First-principles data

When a (110) slab of CaAuInGa (Cmc21) (8.3 Å film) is calculated with PET-OMat-S (machine-learned potential), the surface energy is 0.74 J/m².
We ran hybrid DFT (HSE06) on a (11-20) slab of La2NiCuO6 (R-3) (5.4 Å film) (remark: doubtful: it includes the strain energy of another functional's geometry) and found that its surface energy is 0.57 J/m².
We ran hybrid DFT (HSE06) on a (11-20) slab of RuNi2Cu (P-6m2) (6.4 Å film) (remark: doubtful: it includes the strain energy of another functional's geometry) and found that its surface energy is 2.36 J/m².
We ran r2SCAN+rVV10 on the (100) surface of BeGeN2 (Pna21) (12.9 Å film) (remark: doubtful: the cell isn't fully relaxed) and found that its surface energy is 2.44 J/m².
We ran hybrid DFT (HSE06) on a (110) slab of Mg4ScZn5 (P4/mmm) (9.2 Å film) (remark: doubtful: it includes the strain energy of another functional's geometry) and found that its surface energy is 0.83 J/m².
When a (101) slab of InBi (indium bismuthide) (P4/nmm) (10.4 Å film) is calculated with SevenNet-l3i5 (machine-learned potential), the surface energy is 0.25 J/m².
We ran vdW-DF3-opt2 on the (311) surface of L12 AuCu3 (Pm-3m) (6.7 Å film) (remark: doubtful: it includes the strain energy of another functional's geometry) and found that its surface energy is 1.69 J/m².
When a (110) slab of CaMg5La4 (P4/mmm) (11.1 Å film) is calculated with SevenNet-l3i5 (machine-learned potential), the surface energy is 0.50 J/m².
When the (010) surface of W2GeSi3 (Immm) (4.0 Å film) is calculated with DFT (PBEsol), the surface energy is 2.38 J/m².
We ran DFT (PBEsol) on a (001) slab of Zr2Pd2Au (Cmcm) (7.3 Å film) and found that its surface energy is 1.59 J/m².
When a (11-20) slab of BeZn2SeTe2 (P3m1) (10.2 Å film) is calculated with DFT (LDA) (remark: doubtful: it includes the strain energy of another functional's geometry), the surface energy is 0.45 J/m².
We ran DFT (PBEsol) on a (100) slab of Ca3Ag2F8 (P2/m) (20.0 Å film) and found that its surface energy is 0.32 J/m².